formula	system	theory	remark	ΔE from the pre-impact slab and free projectile to the relaxed slab and everything that left it, at rest [eV]
initially clean Si(100)-p(2×2) buckled-dimer surface with Cl at a coverage of 10.2 × 10¹⁴ cm⁻²	one impact of a neutral 35 eV Ar atom, normal incidence, aim point 0.1 Å from the highest-lying Si, line–atom distances 1.85 Å (Cl, 1.0 Å above top) and 0.10 Å (Si, at top), 0 K slab	PBEsol on r2SCAN geometries	not checked against measurements; one trajectory, not a mean	1.55